{"compound": "zinc-blende gallium arsenide", "space_group": "F-43m", "system": "arsenic–gallium divacancy (V_As–V_Ga), charge 0, atom: Ga with 3 As at 2.39 to 2.40 Å, 3.0 Å from the defect", "method": "r2SCAN ΔSCF", "remark": "such values missed their lab check, which had only other elements; one k-point can split like atoms by about 0.3 eV", "initial-state Ga 2p binding-energy shift with respect to the pristine crystal [eV]": 0.68}
{"compound": "diamond cubic Si", "space_group": "Fd-3m", "system": "Ga on Si's site next to Zn on Si's site, charge -1, atom: Ga with 3 Si at 2.37 Å and 1 Zn at 2.88 Å, part of the defect", "method": "r2SCAN ΔSCF", "remark": "such values missed their lab check, which had only other elements; one k-point can split like atoms by about 0.3 eV", "initial-state component of the Ga 2p XPS chemical shift, referenced to gallium substituting for silicon in the -1 charge state [eV]": 0.78}